intermetallic Mg2PtSn [No. 123], Cu replacing Pt, on 1 of 8 sublattice sites
functional: revTPSS
density of states within about 0.4 eV of the Fermi level: 0.348 states/eV per atom

intermetallic Pt5Cu3 [No. 166], Pd replacing Pt (site 2 of 3), with 20% palladium
functional: optB88-vdW
density of states within about 0.4 eV of the Fermi level: 0.755 states/eV per atom

Sr2CoO2Br2 [I4/mmm]
functional: r2SCAN
density of states within about 0.4 eV of the Fermi level: 0.098 states/eV per atom
spin polarisation near the Fermi level: -42.49 %
largest spin moment on one atom: 2.418 μB

intermetallic Co5NiAg2 [No. 8]
functional: HSE06
density of states within about 0.4 eV of the Fermi level: 0.321 states/eV per atom
spin polarisation near the Fermi level: -37.76 %
largest spin moment on one atom: 2.135 μB

Heusler TaCo2Ga
functional: WC
density of states within about 0.4 eV of the Fermi level: 0.514 states/eV per atom
spin polarisation near the Fermi level: -0.22 %
largest spin moment on one atom: 0.957 μB
magnetocrystalline anisotropy (positive for an easy axis): 0.000 meV/atom
magnetocrystalline anisotropy per volume (positive for an easy axis): 0.000 MJ/m³
orbital moment of the most magnetic element: 0.057 μB

intermetallic Sr6RhPt [No. 163], Al replacing Pt, on 1 of 4 sublattice sites
functional: r2SCAN
density of states within about 0.4 eV of the Fermi level: 0.668 states/eV per atom

AuO [C2/c], neutral O vacancy, 32-atom cell
functional: HSE06
remark: doubtful: the average over energy may be far from the value at the Fermi level itself, and can even change the other way
density of states within about 0.4 eV of the Fermi level: 0.086 states/eV per atom

silver phosphide (Ag8P) [No. 139], neutral Ag vacancy (next to 11 Ag and 1 P), 27-site supercell
functional: LDA
density of states within about 0.4 eV of the Fermi level: 0.305 states/eV per atom

Yb2Au3Sn2 [C2/m]
functional: PBEsol
remark: doubtful: the average over energy may be far from the value at the Fermi level itself, and can even change the other way
density of states within about 0.4 eV of the Fermi level: 3.984 states/eV per atom

intermetallic U2Ni2In [No. 127]
functional: r2SCAN
density of states within about 0.4 eV of the Fermi level: 1.282 states/eV per atom
largest spin moment on one atom: 1.949 μB

intermetallic YCuAl [No. 189], neutral Cu vacancy (next to 3 Al and 6 Y), 27-site supercell
functional: vdW-DF2
density of states within about 0.4 eV of the Fermi level: 0.622 states/eV per atom

intermetallic NbAuAl2 [No. 123]
functional: PBEsol
density of states within about 0.4 eV of the Fermi level: 0.392 states/eV per atom

Co5Ni3Si4 [Pm], neutral Ni vacancy (site 2 of 3), 24-atom cell
functional: HISS
density of states within about 0.4 eV of the Fermi level: 0.283 states/eV per atom

Fe3Ir13 [Amm2], neutral Fe-on-Ir antisite (site 3 of 7), 32-atom cell
functional: PBEsol
density of states within about 0.4 eV of the Fermi level: 1.087 states/eV per atom
spin polarisation near the Fermi level: 1.88 %
net spin moment of the cell: 15.39 μB
largest spin moment on one atom: 2.462 μB

ruthenium telluride (Ru2Te3) [No. 148]
functional: BEEF-vdW
density of states within about 0.4 eV of the Fermi level: 0.815 states/eV per atom

NiAs-type aluminum arsenide [No. 194], Cu replacing Al, with 5.56% copper
functional: r2SCAN
density of states within about 0.4 eV of the Fermi level: 0.245 states/eV per atom

ordered Zr0.25Ti1.75C [No. 6], neutral C vacancy (site 1 of 3), 36-site supercell
functional: BEEF-vdW
density of states within about 0.4 eV of the Fermi level: 0.749 states/eV per atom

TaNiGe [P-62m]
functional: LDA
density of states within about 0.4 eV of the Fermi level: 0.697 states/eV per atom

intermetallic CaPdCuZn [No. 160], La replacing Ca, on 1 of 8 sublattice sites
functional: SOGGA
density of states within about 0.4 eV of the Fermi level: 0.432 states/eV per atom

intermetallic Mg4CuGa [No. 97]
functional: HISS
density of states within about 0.4 eV of the Fermi level: 0.305 states/eV per atom

Mo4AlGeC2 [P-6m2], neutral Mo vacancy (site 1 of 2), 32-atom cell
functional: r2SCAN
density of states within about 0.4 eV of the Fermi level: 0.519 states/eV per atom

niobium selenide (Nb2Se3), Sb replacing Nb (site 1 of 2) in a sheet, on 1 of 14 sublattice sites
functional: r2SCAN
remark: doubtful: the average over energy may be far from the value at the Fermi level itself, and can even change the other way
density of states within about 0.4 eV of the Fermi level: 0.393 states/eV per atom

scandium hafnium antimonide (Sc3Hf2Sb3) [No. 193], Ge replacing Sb, on 1 of 12 sublattice sites
functional: PBEsol
density of states within about 0.4 eV of the Fermi level: 0.652 states/eV per atom

intermetallic BaPtIn5 [No. 123]
functional: r2SCAN
density of states within about 0.4 eV of the Fermi level: 0.343 states/eV per atom

Mn2FeGaC [P2/m], Ge substituting for C, 1 in 6
functional: r2SCAN
density of states within about 0.4 eV of the Fermi level: 0.500 states/eV per atom
spin polarisation near the Fermi level: -30.37 %
net spin moment of the cell: 50.32 μB
largest spin moment on one atom: 3.504 μB

intermetallic Ti6CuAl [No. 187]
functional: LDA
density of states within about 0.4 eV of the Fermi level: 1.329 states/eV per atom

Sr3Si5 [P31m]
functional: PBEsol
density of states within about 0.4 eV of the Fermi level: 0.319 states/eV per atom

AlB2-type HfB2 [P6/mmm], Al substituting for Hf, 25% Al
functional: HSE06
density of states within about 0.4 eV of the Fermi level: 0.097 states/eV per atom

W2V4O11N [No. 8]
functional: PBEsol
density of states within about 0.4 eV of the Fermi level: 0.517 states/eV per atom
spin polarisation near the Fermi level: 57.22 %
largest spin moment on one atom: 1.260 μB

copper bismuth oxide (Cu2Bi5O12) [No. 12], neutral Bi vacancy (site 2 of 3), 38-site supercell
functional: HSE06
density of states within about 0.4 eV of the Fermi level: 0.057 states/eV per atom
spin polarisation near the Fermi level: 3.02 %
net spin moment of the cell: 7 μB
largest spin moment on one atom: 1.058 μB

zirconium titanium niobium nitride (ZrTi3NbN5) [No. 160], neutral Zr antisite on the Ti site (site 1 of 3), 40-site supercell
functional: HSE06
density of states within about 0.4 eV of the Fermi level: 0.309 states/eV per atom

Fe3Al4 [C2/m], Sn substituting for Al (10-fold site), 4.17% Sn
functional: PBEsol
density of states within about 0.4 eV of the Fermi level: 0.637 states/eV per atom
spin polarisation near the Fermi level: -34.78 %
net spin moment of the cell: 28.93 μB
largest spin moment on one atom: 1.978 μB